1. Σ5 (310)[001] symmetric tilt grain boundary in fcc Ir, pulled along its normal at 0 K with the lateral lattice held, 44-site bicrystal 3.9 Å across at its narrowest with boundaries 14 Å apart, 450 eV cutoff, strain counted from the clean bicrystal's length, tension positive: r²SCAN (remark: not fully relaxed) normal stress σn (ε = 9.75%) 24.5 GPa, normal stress σn (ε = 10.5%) 20.8 GPa, normal stress σn (ε = 12%) 22.8 GPa, normal stress σn (ε = 15%) 24.1 GPa, normal stress σn (ε = 18%) 21.9 GPa
2. the (30-31)[1-210] symmetric tilt grain boundary in hcp Ru, pulled along its normal at 0 K with the lateral lattice held, 60-site bicrystal 2.7 Å across at its narrowest with boundaries 12 Å apart, 450 eV cutoff, strain counted from the clean bicrystal's length, tension positive: RPBE (remark: a lower structure of the boundary may exist; the cell's two boundaries interact; not fully relaxed) normal stress σn (ε = 15%) 17.1 GPa